Computed values

Pmc21 MgZnO₂ doped with 2.6×10^21 cm^-3 W on Zn sites (12.5% substitution), ordered alloy, periodic neutral dopants, undoped r2SCAN lattice parameters, site sym. m, w/o SOC by TASK on r2SCAN geometries (remark: not checked against measurements; the host is distorted throughout the cell; another form is close in energy, and other methods may prefer it; the valence band edge is ill-defined) → calculated mean energy of the majority-spin W d level in the gap relative to the VBM 2.76 eV, calculated bottom edge of the W d level (majority spin) in the gap relative to the VBM 2.65 eV, calculated top of the majority-spin W d level in the gap above the valence band edge 2.87 eV, percent occupancy of the majority-spin W d level in the forbidden gap 100 %, W character of the majority spin in-gap W d level 73 %